A surface Ir atom (bonded to O and 9 Ir, and to O of the adsorbate; 1.2 Å below the adsorbate-free surface's top heavy atom; one of 4 alike) beside reacted O3 (split into O2 (on Ir) and O (on Ir)) on Ir(111) with a quarter monolayer of O adsorbed at fcc hollows in a (2×2) pattern (coverage 0.98 per nm²) was studied in RPBE ΔSCF on r2SCAN+rVV10 geometries (remark: other products may be lower), where its binding energy E<sub>b</sub> of the iridium 4f7/2 level with respect to the Fermi energy after calibration to one experimental line equals 61.00 eV and its Ir 4f7/2 binding energy shift relative to the substrate peak equals 0.19 eV.